Computed values

Crystal & Symmetry & System & Functional & Formation energy from the elements [eV per atom] \\
\hline
C1 Ga2 Mn2 & P63/mmc, no. 194 & - & r2SCAN & -0.1 \\
Ba2 Be1 O5 Sr2 & Immm, no. 71 & - & r2SCAN & -2.8 \\
Ge12Si5 & Fd-3m & no spin & r2SCAN & 0.1 \\
N2 Ta1 & C2/m, no. 12 & - & r2SCAN & -1.0 \\
Ti5Te6 & P-31c & no spin & r2SCAN+rVV10 & -0.8 \\
Be1 Ti1 & Pm-3m, no. 221 & - & r2SCAN & -0.2 \\
Hf3 N5 Ti1 & P-1, no. 2 & - & r2SCAN & -1.8 \\
PbHg2F6 & Cmce & - & r2SCAN & -1.9 \\
Al1 O5 Rh1 Zr1 & P21/c, no. 14 & - & r2SCAN & -2.7 \\
Ba2 Ga1 Se3 & C2/c, no. 15 & - & r2SCAN & -1.8 \\
Ga1 Gd1 Mn1 O6 Sr1 & P21, no. 4 & - & r2SCAN+U & -2.8 \\
O4 Sn1 Ta1 & I-42m, no. 121 & - & r2SCAN+rVV10 & -2.4 \\
As1 O5 Sb1 & C2/c, no. 15 & - & r2SCAN & -1.4 \\
Hf2TiNbGa2 & P-4m2 & - & r2SCAN & -0.5 \\
B1 Ni1 Sb2 & Cmcm, no. 63 & - & r2SCAN+rVV10 & 0.2 \\
In2Ge3Sb2 & Pc & - & HSE06+D3 & 0.0 \\
La2Be2GeSi & P-6m2 & - & r2SCAN & -0.7 \\
Nb1 O8 Ta2 & C2/m, no. 12 & - & r2SCAN & -2.8 \\
Pt1 Si4 Zr4 & C2/m, no. 12 & - & r2SCAN & -1.0 \\
Fe3 O6 Ti1 & Pna21, no. 33 & - & r2SCAN+U & -2.1 \\
Ga2TeF4 & Cmcm & - & r2SCAN+rVV10 & -2.2 \\
Cr2CuAs2 & P4/nmm & - & r2SCAN+rVV10 & -0.1 \\
Fe4 Pt1 Rh3 & I4/mmm, no. 139 & - & r2SCAN & -0.2 \\
Cr1 Cu1 Ni2 O6 & P1, no. 1 & - & r2SCAN+U & -1.3 \\